Calculated properties

crystal & space group & system & functional & result \\
\hline
ScPdZnAl & F-43m & - & DFT-LDA & electronic DOS in a window of about ±0.2 eV centered on the Fermi energy 0.433 states/eV per atom; average Fermi velocity 5.420 10⁵ m/s \\
(110) MoFeCuMg surface & #99 & 7.5 Å thick film & GGA-PBE & electronic DOS in a window of about ±0.2 eV centered on the Fermi energy 0.755 states/eV per atom; spin polarisation in the vicinity of the Fermi level -26.44 %; largest atomic spin magnetic moment 2.640 Bohr magnetons \\